Calculated properties

1. molybdenum thermal ALD on Mo(110), metal precursor Mo(C$_6$H$_6$)$_2$, co-reactant 1,3-C6H8 (1,3-cyclohexadiene), doses: 10 Pa for 2 s then 100 Pa for 10 s, with 5 s purges, chd: 1,3-cyclohexadiene: a mean-field microkinetic model on rev-vdW-DF2 (worse than guessing on published processes) (remark: this model missed its lab check; the model has no sink for the precursor's carbon, so any that stays limits growth; no growth of Mo, with solid MoC favoured; that may be false, as this functional puts deposition too far uphill; the lack of growth may be false, as a ligand can't leave in the model) net Mo deposition per ALD cycle at 100 °C 0.033 atoms/nm²
2. fluorinated monoclinic HfO2(-111), with 18.3 F per nm², reaction Hf* + 4 F* + 3 Si(CH3)3(OCH3)(g) → Hf vacancy + HfF(OCH3)3(g) + 3 SiF(CH3)3(g) at a top Hf atom (originally bonded to 6 F; already out on the surface, 6.3 Å from its lattice site), in a rebuilt form of the surface, 1.31 nm² cell: HSE06-D3(BJ)//r²SCAN+rVV10 (remark: r2SCAN+rVV10 missed its lab check on which materials etch; the surface has many rebuilt forms, and lower ones may exist; the surface is metastable, as it has a lower form) overall reaction energy per removed atom 2.12 eV